With HSE06+D3, we obtain for FeInIrS5 in P2/m an energy of formation of -0.6 eV per atom.
With r2SCAN+rVV10, we obtain for Ge2SiP4 in Pnma a calculated band gap of 0.7 eV.
With DFT-r2SCAN, we obtain for SiOF2 in Ama2 a calculated band gap of 7.4 eV.
With r2SCAN+U, we obtain for Mg4CdZnNiO7 in R3m a shear modulus of 98 GPa and a Young's modulus of 248 GPa.